DFT results

r²SCAN+rVV10 with HSE06 band edges gives a cadmium vacancy defect in Ga4CdSb4Se (R3m) (in the growth that favours it most) an E_f(q = 0, EF = E_VBM) of 1.44 eV, an E_f(q = -1, EF = E_VBM) of 1.47 eV and an E_f(q = -2, EF = E_VBM) of 1.58 eV. r²SCAN with HSE06 band edges predicts that tin on the arsenic site in Rh2Ti2SbAs (Pm) (site 1b at 0.62 0.5 0.37, in the growth that favours it most) has an E_f(q = 0, EF = E_VBM) of 0.51 eV and an E_f(q = -1, EF = E_VBM) of 0.53 eV. DFT (r2SCAN) gives the (110) intermetallic V3Sn surface (Pm-3n) (top layer 2 V, then V and, on the other side, top layer 2 Sn, then 2 V) a mean specific surface energy of 2.19 J m-2 and a mean direction-averaged surface stress (tensile positive) of 2.3 N/m. r²SCAN with HSE06 band edges predicts that an indium vacancy defect in copper indium gallium oxide (Cu2InGaO4) (P-3m1) (remark: further charges may be stable) has a trap level Et − Ev (-2/-3) of 1.15 eV and a trap depth Ec − Et (-2/-3) of 0.72 eV. DFT (r2SCAN) predicts that the (100) surface of Nb2MoRh (P4/mmm) (ending in half a plane of Nb over MoRh) has a work function φ of 3.76 eV. DFT (r2SCAN) gives the (110) rubidium tellurite surface (C2/m) (top layer O, then Te, Rb and O, from the bulk band edges) a conduction band minimum below the vacuum level of 1.29 eV. r²SCAN+rVV10 gives the (010) surface of barium palladium selenide (BaPd2Se4) (P2_1/m) (top layer a half-occupied layer of PdSe2, then BaPdSe2) a displacement of surface palladium atoms away from the middle of the slab of -1.32 Å. r²SCAN with HSE06 band edges predicts that potassium on the barium site in barium zinc oxide (BaZn2O3) (Immm) (remark: further charges may be stable) has a no. of unpaired electrons for defect charge 0 of 1 and a no. of unpaired electrons for defect charge -1 of 0.00. r²SCAN+rVV10 with HSE06 band edges gives a sulfur vacancy defect in Sr6SeS5 (C2/m) (site 4g at 0 0.33 0, in the growth that favours it most) (remark: further charges may be stable) a midgap formation energy of -0.70 eV. r²SCAN+rVV10 with HSE06 band edges gives praseodymium on the silver site in silver tetrachloroaurate (C2/c) (in equilibrium with the phases into which the crystal would decompose) a midgap formation energy of 1.89 eV. r²SCAN+rVV10 gives platinum dioxide (R-3m) an IE (monolayer) of 7.29 eV, a monolayer EA of 5.16 eV, a layer thickness z_max − z_min from atomic coordinates of 1.89 Å, a single-layer strain on separation from the parent crystal of -0.3 %, a bulk interlayer spacing of 4.21 Å and a shortest interlayer contact of 2.95 Å. r²SCAN+rVV10 with HSE06 band edges gives fluorine on the selenium site in Cd4TeSeS2 (I-42m) (in the growth that favours it most) a midgap formation energy of 0.67 eV.